{"compound": "Ca2GeTe4", "space_group": "P21/m", "method": "r2SCAN meta-GGA", "mean distance from the Ca site to its 6 nearest neighbours [Å]": 3.265}